{"formula": "HfZrO4 (hafnium zirconate)", "sg": "No. 7", "case": "substitutional tungsten on the hafnium site adjacent to a missing zirconium atom (W_Hf–V_Zr), polar orthorhombic phase, Hf and Zr in alternate (001) planes, charge 0, atom: Zr with 6 O at 1.98 to 2.30 Å, 3.4 Å from the defect", "xc": "HSE06 ΔSCF on r²SCAN geometries", "remark": "such values missed their lab check, which had only other elements", "change in zirconium 3d binding energy from its perfect-crystal value [eV]": 0.28}
{"formula": "amorphous In-Zn oxide (In:Zn = 2:1)", "case": "O atom (bonded to 2 In and 1 Zn; 2.86 Å from the defect) at an O vacancy (charge 0; the missing O was bonded to 3 In and 1 Zn; nearest metals In at 1.6 Å, Zn at 1.8 Å, In at 2.0 Å, In at 2.9 Å and In at 3.7 Å)", "xc": "LAK on r²SCAN geometries", "remark": "such values missed their lab check; a learned potential made the glass; includes a lasting rearrangement of the glass", "oxygen-17 quadrupolar coupling C_Q [MHz]": 3.45}
{"formula": "Al2SbAs", "sg": "No. 115", "case": "substitutional tin on the antimony site (Sn_Sb), ordered alloy", "xc": "r²SCAN+rVV10 with HSE06 band edges", "remark": "this method missed its lab check on levels", "ZPL (e⁻ capture at q = 0) [eV]": 0.70, "structural relaxation energy after a defect of charge 0 captures an electron [eV]": 0.24, "average phonon energy for electron capture in charge state 0 [meV]": 36, "lower limit of the Huang-Rhys parameter for electron capture at q = 0": 6.7, "classical NMP barrier (e⁻ capture, initial charge state 0) [eV]": 0.22, "luminescence band width at 300 K for capture of an electron by the defect with charge 0 [eV]": 0.28}
{"formula": "thermal ALD of NiSi2 on Si-terminated NiSi2(111) using Ni(CH2CHCH2)2, SiHCl3 and H2 in sequence", "case": "doses: 10 Pa for 2 s then 100 Pa for 10 s then 100 Pa for 10 s, with 5 s purges", "xc": "a mean-field microkinetic model on rev-vdW-DF2 (worse than guessing on published processes)", "remark": "this model missed its lab check; growth from the precursor alone may be false; the model has no sink for the precursor's carbon, so any that stays limits growth; saturation is unsure, as dense layers rebuild the surface; no growth of NiSi2; that may be false, as this functional puts deposition too far uphill; not yet steady", "net growth per cycle (GPC) of Ni at 100 °C [atoms/nm²]": 0.020, "net growth per cycle (GPC) of Si at 100 °C [atoms/nm²]": 0.0093}
{"formula": "N2O adsorbed on the clean La2O3(0001) surface of the hexagonal phase", "case": "non-dissociative adsorption, θ = 0.83 nm⁻²", "xc": "r²SCAN+rVV10", "surface distortion energy [eV]": 0.00, "E_def(adsorbate) [eV]": 0.00, "adsorbate-surface interaction energy E_int at the adsorbed geometry [eV]": -0.34, "nonlocal dispersion contribution to the adsorption energy [eV]": -0.15, "ΔZPE of adsorption [eV]": 0.02, "highest harmonic wavenumber of the adsorbate [cm⁻¹]": 2346}
{"formula": "AlAs (aluminium arsenide)", "sg": "No. 216", "case": "under uniaxial strain perpendicular to (111), in-plane lattice parameters fixed", "xc": "r2SCAN", "remark": "not checked against measurements", "ideal strength with lateral strains fixed at zero (first peak in true stress) [GPa]": 14.7, "critical engineering strain εc at peak tensile stress [%]": 16.5, "ideal strength normalized by the longitudinal modulus": 0.095}
{"formula": "(110) face of bare copper", "case": "ordered monolayer of the amine C8H19N (R-NH2 → RNH2*, R = octyl), Γ = 4.46 molecules nm⁻², 2/cell", "xc": "BEEF-vdW on rev-vdW-DF2 geometries", "remark": "not checked against measurements", "work function Φ of the uncoated substrate [eV]": 4.65}
{"formula": "V_Ga near the Al2SiO5/(0001)-oriented GaN interface", "case": "4.1 Å into the GaN from interface 2, the N face, (000-1), of GaN against Al2SiO5, at a site bonded to 4 N, Fermi level at the VBM of GaN, against α-Ga", "xc": "HSE06", "remark": "one site in one model; includes a wider rearrangement of the stack; an unsure charge correction; a hybrid's energy for a metal is a doubtful reference; not checked against measurements", "E^f (q = +4) [eV]": 3.94}
{"formula": "CuAu", "sg": "No. 123", "case": "brittle cleavage parallel to the (100) crystallographic plane, L1_0 structure, cleaved at an interlayer spacing of 2.01 Å, mixed Cu-Au termination on both surfaces", "xc": "r2SCAN", "areal density of broken bonds [per nm²]": 55.4, "constrained (uniaxial-strain) modulus M normal to the plane [GPa]": 201}
{"formula": "IrSi (iridium monosilicide)", "sg": "No. 62", "case": "V_Si–Cl complex", "xc": "r2SCAN", "remark": "not checked against measurements; the small cell strains the interstitial, raising its energy", "base-10 logarithm of the number of vacancies per host atom needed to bind half of the chlorine atoms at 100 °C": -62.4, "base-10 logarithm of the number of vacancies per host atom needed to bind half of the chlorine atoms at 400 °C": -34.9, "base-10 logarithm of the number of vacancies per host atom needed to bind half of the chlorine atoms at 800 °C": -22.1}
{"formula": "Rh(Me-amd)(CO)2 adsorbed on Rh(111) precovered with 10.2 O per nm²", "case": "1.57 nm² cell, Me-amd: N,N'-dimethylacetamidinate", "xc": "RPBE//rev-vdW-DF2", "remark": "the same calculation in rev-vdW-DF2 missed its lab check on clean surfaces", "energy of adsorption (negative = exothermic) [eV]": 1.14}
{"formula": "product complex of the gas-phase protolysis Al(N(CH3)2)3 + PH3 → Al(N(CH3)2)2(PH2) + HN(CH3)2", "case": "multiplicity = 1", "xc": "PW6B95-D3(BJ)//ωB97X-D3(BJ)", "remark": "not checked against measurements", "enthalpy at 298 K with respect to the infinitely separated reactants [kJ mol⁻¹]": -70.3}
{"formula": "indium zinc oxide (amorphous, 1 In per 1 Zn)", "case": "In atom (bonded to 6 O; 3.94 Å from the defect) at interstitial H (charge -1; as H on metal; nearest metals In at 1.8 Å, In at 2.7 Å, Zn at 2.9 Å, In at 2.9 Å and Zn at 3.5 Å)", "xc": "HSE06 on r²SCAN geometries", "remark": "such values missed their lab check, which had only other elements; a learned potential made the glass; the structure isn't a minimum in HSE06; usually not the lowest form at this charge", "quadrupole coupling constant C_Q of ¹¹⁵In [MHz]": -427}
{"formula": "bixbyite In2O3", "sg": "Ia-3", "case": "N on O's site next to interstitial H, net spin 1 μB at charge +1 and 0 μB at charge 0, in a metastable form at charge +1", "xc": "HSE06", "remark": "one charge is never the lowest (negative U); such values missed their lab check", "luminescence band width at 0 K for capture of an electron by the defect with charge +1 [eV]": 0.49}
{"formula": "cleavage of Ta-O in TaO(OH)2-OTaO(OH)2 by HOOC-COOH in water, TaO(OH)2-OTaO(OH)2 being a cluster model of Ta2O5", "case": "3 extra explicit H2O, [etchant] = 1 M, incoming ligand coordinates to the metal first", "xc": "PBE0-D3(BJ)/SMD//B3LYP-D4", "remark": "this method missed its lab check; the metal has fewer neighbors than in many solids, so may react far more easily than its film; the metal may hold too few waters; ωB97M-V's barriers on metals are below measured ones; forms with a further bridge, which can be much lower, were left out", "Gibbs free energy barrier at 25 °C (largest rise from the reactants or any preceding minimum) [kJ mol⁻¹]": 58.5, "log10(k_Eyring/s⁻¹) per bond at 25 °C with 1 mol/L etchant": 2.6}
{"formula": "superlattice of alternating (100) layers of anatase TiO2 and SnO2", "case": "2 and 1 cation planes in turn, stress-free, space group Imma, the ideal anatase cell's axes, single domain at 0 K and fixed strain", "xc": "r²SCAN+rVV10 with PBEsol's Born charges and ε∞", "remark": "this method missed its lab check", "mean zero-frequency dielectric permittivity ε(0)": 38.2, "out-of-plane εs": 37.6, "static κ along the a axis": 37.6, "static dielectric constant along b": 56.7, "c-axis static dielectric constant": 20.2}
{"formula": "N vacancy near the pseudomorphic Al0.25Ga0.75N/GaN(0001) interface", "case": "1.6 Å into the Al0.25Ga0.75N from interface 2, the N face, (000-1), of GaN against Al0.25Ga0.75N", "xc": "HSE06", "remark": "one site in one model; one charge is only metastable; this method missed its lab check", "0/-1 CTL relative to the GaN VBM [eV]": 3.28}
{"formula": "indium zinc oxide (amorphous, 1 In per 2 Zn)", "case": "Zn atom (bonded to 4 O; 3.27 Å from the defect) at an O vacancy holding one H (charge +1; as H on metal; the missing O was bonded to 2 In and 2 Zn; nearest metals Zn at 1.9 Å, In at 2.1 Å, In at 2.2 Å, Zn at 2.7 Å and Zn at 3.4 Å)", "xc": "r2SCAN", "remark": "such values missed their lab check; a learned potential made the glass; includes a lasting rearrangement of the glass", "C_Q (e²qQ/h) of ⁶⁷Zn [MHz]": 13.1, "quadrupolar asymmetry parameter ηQ": 0.65}
{"formula": "clean (111) surface of iridium", "case": "C atom (bonded to 3 H and N; C-N 1.44 Å) of intact adsorbed Al(NMe2)3, at a coverage of 0.98/nm²", "xc": "r²SCAN on r²SCAN+rVV10 geometries", "ground-state QTAIM charge of C [e]": 0.41, "Bader charge on core-ionised C, counting the hole's positive charge [e]": -0.74, "screening electrons gained by the adsorbate with the core hole (Bader count, which overstates charge transfer)": 0.45}
{"formula": "gas-phase abstraction Ni(EtCp)2 + CH3 → Ni(cyclo[C(CH2CH2)CHCHCHCH])(EtCp) + CH4", "xc": "transition-state theory with Eckart tunneling on PW6B95-D3(BJ)//ωB97X-D3(BJ)", "remark": "not checked against measurements; spin-contaminated", "log₁₀[k∞(100 °C)/(cm³ molec⁻¹ s⁻¹)]": -19.3, "log₁₀[k∞(200 °C)/(cm³ molec⁻¹ s⁻¹)]": -18.3, "log₁₀[k∞(300 °C)/(cm³ molec⁻¹ s⁻¹)]": -17.6, "log₁₀[k∞(400 °C)/(cm³ molec⁻¹ s⁻¹)]": -17.0}
{"formula": "α-aluminium oxide", "sg": "No. 167", "case": "substitutional carbon on the oxygen site adjacent to substitutional germanium on the aluminum site (C_O–Ge_Al), global-minimum configuration found for each charge state", "xc": "r2SCAN", "remark": "the supercell may bias an open shell's anisotropy; not checked against measurements", "P_min (q = 0), lowest principal value of the elastic dipole tensor Pij (P > 0 for expansion) [eV]": 7.2, "intermediate principal elastic dipole component, charge 0 (sign convention: positive = expansive) [eV]": 12.3, "largest principal value of the elastic dipole tensor in charge state 0 (positive for lattice expansion) [eV]": 14.2}
{"formula": "H-passivated 4H-SiC(000-1), one H on each outermost C, after 24.4 O per nm² have been taken up", "case": "removal of one surface atom as Si(g), in-plane supercell area: 0.98 nm2", "xc": "RPBE//r²SCAN+rVV10", "remark": "not checked against measurements; a rebuilt layer, which a real surface needn't reach; an upper bound; on the hexagonally stacked one of this polytype's two terraces", "E_rem, lowest value among the sites found, any ligands sourced from the surface [eV]": 10.91}
{"formula": "gaseous Ti(NH2NH)CpCl2", "xc": "ωB97X-D3(BJ)", "total dipole moment [D]": 4.86}
{"formula": "bixbyite yttrium(III) oxide", "case": "substitutional calcium on the yttrium site adjacent to substitutional calcium on the yttrium site (Ca_Y–Ca_Y), global-minimum configuration found for each charge state", "xc": "HSE06", "remark": "the pair may not be bound; not checked against measurements", "relaxation volume ΔV_rel of the -2 charge state, Fermi energy at the valence band edge [Å3]": 7.4, "relaxation volume of the defect with charge -2, electron chemical potential at the CBM [Å3]": -1.9, "lowest (most negative or least positive) strain derivative of the formation energy among defect orientations, (001) biaxial tension, charge state -2, Fermi level at the valence band maximum [meV/%]": -74, "biaxial strain coefficient of the defect formation energy ((001) plane, tensile positive), highest value over all orientations, charge state -2, Fermi energy at the valence-band edge [meV/%]": -68, "strain derivative of the defect formation energy for uniaxial stress along [110] (tensile strain positive), charge state -2, EF at the VBM, minimum over defect orientations [meV/%]": -34, "formation energy change per unit tensile strain under [110] uniaxial stress, highest value over orientations, q = -2, EF at the valence band maximum [meV/%]": -23}